First-principles data

Al substituting for Hf paired with an O vacancy at the 180° domain wall on (010) in polar orthorhombic (Pca2₁) HfO2, Pbca-type wall reversing the tetragonal pattern but keeping polar-layer registry, q = +1 complex involving a 3-coordinate O site, at (0, 0, 0) and (-0.25, -0.25, 0.25) in the paraelectric parent cell, one per 53 Å² of wall | LDA on r2SCAN+rVV10 geometries (remark: not checked against measurements; uncorrected for its images' field, which can attract the wall) | absolute difference in defect energy between the two domains: 0.001 eV